First-principles data

1. Nb4CoSi [P4/mcc]: r²SCAN G 109 GPa, E 276 GPa
2. YMn2B6 [Immm]: r²SCAN G 179 GPa, E 416 GPa
3. HfTi2Sb [Cmcm]: r²SCAN G 41 GPa, E 110 GPa
4. InNb3O9 (indium niobium oxide) [No. 4]: r²SCAN G 43 GPa, E 111 GPa
5. CuSbS [No. 62]: r²SCAN G 27 GPa, E 70 GPa
6. hetaerolite (ZnMn2O4): r²SCAN+U G 64 GPa, E 169 GPa
7. Sr-Cu-In compound Sr2Cu2In [No. 71]: r²SCAN G 20 GPa, E 51 GPa
8. SnS2 (tin sulfide) [No. 137]: r²SCAN+rVV10 G 15 GPa, E 38 GPa